DFT results

| Crystal | Space group | Case | Functional | Remark | Result |
|---|---|---|---|---|---|
| Al2 In1 P2 Sb1 | #156 | - | PET-OMAD-S (machine-learned potential) | - | bulk modulus B 64 GPa |
| TiB3 | C2/m | - | r2SCAN | - | computed band gap 0.00 eV |
| C3 Hf1 Si2 | #44 | - | PBEsol | - | average electron effective mass 0.31 m₀ |
| tetragonal scheelite BVO | - | (001)-plane biaxial strain: +1% | HSE06 | - | computed band gap 3.30 eV |
| TiSnO4 | I41/amd | on the lattice of HfSnO4 | PBEsol+DMFT | - | highest long-lived on-site d-electron moment in the paramagnetic (PM) phase 0.000 μ_B; maximum instantaneous local moment of a d shell 1.207 μ_B |
| Cr5 Pt1 | #65 | - | r2SCAN | doubtful | net magnetic moment μ 0.65 μB/atom |
| B2 C2 Mg1 | #58 | at 5 gigapascals | r2SCAN | without LO-TO splitting | highest-frequency Γ mode without LO–TO splitting 1189 1/cm |
| Cu1 Ni1 Pt1 Ru1 | #47 | - | vdW-DF-cx | doubtful: the cell and its end members may not have kept one structure | enthalpy of mixing ΔH_mix from the P4/mmm end members PtNiCu2 and PtNiRu2 141.3 meV atom⁻¹ |
| Pd1 Sc1 Si1 | #189 | - | MACE-MPA-0 (machine-learned potential) | - | lowest zone-center optical phonon frequency (negative if imaginary) 98.07 1/cm |
| Ag1 Al1 Mn1 Te3 | #8 | - | HSE06 | not the ground state | computed band gap 1.42 eV |
| ordered ScP0.25As0.75 | #65 | +1.5% uniaxial strain parallel to [010] | PBEsol | - | lowest zone-center optical phonon frequency (negative if imaginary) 112.8 1/cm |
| Ba1 O3 Pb1 Sn1 | #9 | - | MACE-MPA-0 (machine-learned potential) | - | average volume per atom 22.7 Å³/atom |